Calculated properties

r²SCAN+rVV10 gives a single Bi atom adsorbed on monolayer 1T-SnS2 (remark: may depend on the cell and k-mesh) a distance to the nearest S atom (at its lowest site) of 2.67 Å, a height above the clean surface's outermost atom (at its lowest site) of 0.85 Å, a Bader charge (at its lowest site) of 1.01 e and a magnitude of its Hirshfeld spin moment (at its lowest site) of 0.00 μB.

r²SCAN+rVV10 predicts that a single B atom adsorbed on monolayer 1T-ZrS2 (remark: may depend on the cell and k-mesh) has a distance to the nearest S atom (at its lowest site) of 1.90 Å, a height above the clean surface's outermost atom (at its lowest site) of -0.12 Å, a Bader charge (at its lowest site) of 0.98 e and a magnitude of its Hirshfeld spin moment (at its lowest site) of 0.00 μB.

r²SCAN+rVV10 predicts that an isolated Mo atom on a WS2 monolayer under 3% in-plane biaxial tensile strain has a distance to the nearest S atom (at the easiest hop's saddle) of 2.29 Å, a height above the clean surface's outermost atom (at the easiest hop's saddle) of 0.87 Å, a Bader charge (at the easiest hop's saddle) of 0.88 e and a magnitude of its Hirshfeld spin moment (at the easiest hop's saddle) of 1.70 μB.